DFT results

r2SCAN+rVV10 predicts that trichloro(cyclopentadienyl)hafnium adsorbed on a full inhibitor layer of bis(dimethylamino)dimethylsilane (bound by SiMe2(NMe2)2 → SiC6H17N2* + ½ H2; 1.9 per nm²) on clean (0001) surface of ruthenium (1.57 nm² of surface per supercell) has a shortest distance from the molecule's H to an inhibitor's H of 2.17 Å, a height of the precursor's Hf above the undisturbed layer's top heavy atom of 1.9 Å and a net Bader charge of the adsorbed molecule of -0.01 e. r2SCAN+rVV10 predicts that tetrakis(tert-butoxo)hafnium adsorbed on a full inhibitor layer of acetic acid (bound by AcOH → C2H3O2* + ½ H2; 7.4 per nm²), less one molecule per cell, on clean (110) surface of tungsten (1.48 nm² of surface per supercell) has a shortest distance from the molecule's H to an inhibitor's H of 2.12 Å, a height of the precursor's Hf above the undisturbed layer's top heavy atom of 4.4 Å and a net Bader charge of the adsorbed molecule of 0.01 e.